Compound; Symmetry; Functional; Result
TiTaRe2; Fm-3m; r²SCAN; "density 16.00 g/cm³; energy above competing phases -8 meV/atom; cohesive energy 7.44 eV/atom; states at Fermi level 0.49 per eV per atom"
cubic Fe (110)/triclinic Fe3Al2Si3 (001) junction; -; r2SCAN+rVV10; "shortest distance across 2.34 Å; interface dipole 0.548 eV"